Computed values

monoclinic Ga₂SrO₄ (P2₁), point defect Ga_Sr, 2a site (0.2, 0, 0.04), most favorable growth conditions for the defect | r²SCAN with HSE06 band edges | defect formation energy at mid-gap: 1.33 eV
Ga₁.₈₃₃Gd₀.₁₆₇O₃ (C2/m), randomly mixed alloy | HSE06 | theoretical bandgap energy: 4.00 eV
tetragonal CuEuTeF(102) (P4/nmm), CuF-terminated, with Te beneath, from the bulk band edges | HSE06 | valence band maximum below the vacuum level: 4.24 eV
rhombohedral NbScMg₂O₆(112̄0) (R3), O-terminated, with 2 O beneath, from the bulk band edges | HSE06 | valence band maximum below the vacuum level: 8.10 eV
wurtzite GaN, nearest-neighbor Ca_Ga–Ca_Ga pair | r²SCAN (remark: the host may rearrange around Ca_Ga–Ca_Ga(+1)) | (+/-) transition level above the valence band: 0.00 eV
orthorhombic TiZr₃Te₂₀ (Amm2) | r²SCAN+rVV10 | shortest distance between atoms in adjacent layers: 4.17 Å
hexagonal TaLiO₂ (P6₃/mmc), point defect F_O | r²SCAN with HSE06 band edges (remark: further charges may be stable) | (+/0) donor level above the valence band: 1.39 eV | (+/0) donor level below the conduction band: 1.31 eV | (0/-) acceptor level above the valence band: 1.46 eV | (0/-) acceptor level below the conduction band: 1.24 eV
monoclinic SnBeAsP(201̄) (Cc), P-terminated, with Sn beneath, from the bulk band edges | r²SCAN | E_vac − E_CBM: 4.31 eV
HfO2 (Pbca), O migration by the vacancy mechanism, charge: -2, path: the easiest | HSE06 on a learned potential's paths | migration energy ΔEm: 0.77 eV
tetragonal FePrGe₃(101) (I4mm), terminated by a half layer of Pr, with Ge beneath | r²SCAN | average surface energy: 1.14 J/m² | azimuthally averaged mean surface stress (tensile > 0): 1.4 N/m
monoclinic WZn₂O₄ (C2/c), point defect Cl_O, frac. coords [0.15, 0.29, 0.68], Wyckoff symbol 8f | HSE06 (remark: further charges may be stable) | (+/0) donor level above the valence band: 0.61 eV | (+/0) donor level below the conduction band: 1.26 eV | (0/-) acceptor level above the valence band: 0.98 eV | (0/-) acceptor level below the conduction band: 0.89 eV
CrSi (P213), (110) surface, ending in half a plane of Si over Si and CrSi and, on the other side, ending in half a plane of Si over CrSi | r²SCAN | average surface energy: 2.03 J/m² | azimuthally averaged mean surface stress (tensile > 0): 0.0 N/m
orthorhombic Mg₂PN₃ (Cmc2₁), point defect Nᵢ, growth conditions most conducive to defect formation | r²SCAN with HSE06 band edges | formation energy in the +3 charge state with the Fermi level at the valence band maximum: 4.97 eV | formation energy in the +2 charge state with the Fermi level at the valence band maximum: 4.44 eV | formation energy in the 0 charge state with the Fermi level at the valence band maximum: 4.94 eV | formation energy in the -1 charge state with the Fermi level at the valence band maximum: 7.06 eV | formation energy in the -2 charge state with the Fermi level at the valence band maximum: 12.11 eV | formation energy in the -3 charge state with the Fermi level at the valence band maximum: 15.91 eV
tetragonal Rh₂HoGe₂(101) (I4/mmm), Ho-terminated, with Rh beneath | r²SCAN | electron work function: 2.91 eV
monoclinic In₂MoO₁₀Te₂ (P2₁/c), point defect Te_Mo, growth conditions most conducive to defect formation | r²SCAN+rVV10 with HSE06 band edges (remark: further charges may be stable) | defect formation energy at mid-gap: 1.36 eV
monoclinic Sc₂O₅Se (P2₁/c), neutral point defect V_Se, Se-rich conditions | r²SCAN | net moment change: 0.0 μB
CaCr(PO4)2 (C2/m), (11-2) surface, ending in O over O, from the bulk band edges | HSE06 | E_vac − E_CBM: 6.95 eV
rhombohedral TiS₂ (R3̄m), point defect F_S | HSE06 | (+/0) donor level above the valence band: 0.66 eV | (+/0) donor level below the conduction band: 0.00 eV
CoCu3Al4 (P4/mmm), (104) surface, ending in CoCu3Al4 over CoCu3Al4 | r²SCAN | specific surface energy: 1.32 J/m²
Cu3Au-type InSc₃(111), InSc3-terminated, with InSc3 beneath | r²SCAN | atom-projected moment m of the Sc atoms closest to the surface: 0.62 μB
YPdSn (Pnma), (101) surface, ending in Y over YPdSn | r²SCAN | mean in-plane tensile surface stress: 0.5 N/m
cubic BeZn₃Se₄ (P4̄3m), point defect Hᵢ | DD-RSH-CAM | (+/-) transition level above the valence band: 1.92 eV | (+/-) transition level below the conduction band: 1.68 eV
Y3MoO7 (C2221), (110) surface, ending in half a plane of O over 3 O, Y2Mo2, 3 O, 2 O and 2 O, from the bulk band edges | r²SCAN+U | valence band maximum below the vacuum level: 5.38 eV
orthorhombic SnAg₂Te₃(011) (Imm2), terminated by a half layer of Ag, with Te beneath | r²SCAN+rVV10 | average surface energy: 0.35 J/m² | azimuthally averaged mean surface stress (tensile > 0): 0.1 N/m
cubic AlCoMn₂ (F4̄3m), Cu at infinite dilution | r²SCAN (remark: it replaces Co; with a chemical potential of -0.51 eV for the replaced atom) | heat of solution with respect to the pure elemental solute: -0.06 eV
InAl2N3 (Cmc21), neutral Al vacancy, Al-rich | r²SCAN | formation energy before geometry optimization: 10.40 eV | net moment change: 3 μB
hexagonal Ga₃Ti₂Zr₃(0001) (P6₃/mcm), terminated by 2 Ti, with Zr₃Ga₃ beneath | r²SCAN | electron work function: 3.27 eV
tetragonal ZnMg₃O₄ (P4/mmm), point defect V_O, 1d (0.5, 0.5, 0.5), growth limit minimizing the defect's ΔHf | r²SCAN with HSE06 band edges | formation energy in the +2 charge state with the Fermi level at the valence band maximum: -2.60 eV | formation energy in the +1 charge state with the Fermi level at the valence band maximum: -0.45 eV | formation energy in the 0 charge state with the Fermi level at the valence band maximum: 2.00 eV | formation energy in the -1 charge state with the Fermi level at the valence band maximum: 6.78 eV | formation energy in the -2 charge state with the Fermi level at the valence band maximum: 11.72 eV
gamma-Si₃N₄ (Fd3̄m), point defect V_N | DD-RSH-CAM | (3+/2+) triple donor level above the valence band: 1.47 eV | (3+/2+) triple donor level below the conduction band: 3.92 eV | (2+/+) double donor level above the valence band: 1.71 eV | (+/0) donor level above the valence band: 4.35 eV | (+/0) donor level below the conduction band: 1.05 eV | (0/-) acceptor level above the valence band: 4.92 eV
In3AsSe3 (Cm), As vacancy | r²SCAN+rVV10 with HSE06 band edges (remark: further charges may be stable) | unpaired-electron count n_unp at a net charge of 0: 1 | unpaired-electron count n_unp at a net charge of -1: 0.00
monoclinic CrCaBaF₇(111) (P2/c), terminated by F (out of 3 F), with 4 F, 2 F (out of 3 F) and CrF beneath, from the bulk band edges | r²SCAN+U | E_vac − E_CBM: 3.22 eV
monoclinic ZrO₂ (P2₁/c), Mnᵢ migration, monoclinic, q=+2, unpaired electrons: 3 | HSE06 (remark: If the spin changes on the way, to 5 unpaired electrons, the barrier in r2SCAN could be as low as 2.84 eV; If the spin changes on the way, to 5 unpaired electrons, the barrier in HSE06 could be as low as 2.46 eV) | migration energy (Em) parallel to [1 0 1]: 3.19 eV